When V-substituted beta-Ga$_2$O$_3$ (C2/m, Ga-site fraction 1.67%, dopant concentration 6.3×10²⁰ cm⁻³) (periodic array of neutral dopants, site beside 6 O, at the undoped r2SCAN lattice, no spin-orbit coupling) is calculated with r²SCAN (remark: not checked against measurements), the computed mean energy of the second-lowest majority-spin V d level in the gap (above the valence band edge) is 2.28 eV, the computed bottom of the second-lowest majority-spin V d level in the gap (above the valence band edge) is 2.28 eV, the computed top of the second-lowest majority-spin V d level in the gap (above the valence band edge) is 2.28 eV, the filling of the second-lowest majority-spin V d level in the gap is 100 % and the share on V of the second-lowest majority-spin V d level in the gap is 85 %. We ran r²SCAN on 4H-SiC (P63mc) with V on 2.78% of the C sites (1.3×10²¹ cm⁻³) (periodic array of neutral dopants, site beside 4 Si (hexagonal), at the undoped r2SCAN lattice, site symmetry m, no spin-orbit coupling) (remark: not checked against measurements; another form is close in energy, and other methods may prefer it) and found that its computed mean energy of the second-lowest majority-spin V d level in the gap (above the valence band edge) is 1.41 eV, its computed bottom of the second-lowest majority-spin V d level in the gap (above the valence band edge) is 0.93 eV, its computed top of the second-lowest majority-spin V d level in the gap (above the valence band edge) is 1.60 eV, its filling of the second-lowest majority-spin V d level in the gap is 100 % and its share on V of the second-lowest majority-spin V d level in the gap is 67 %.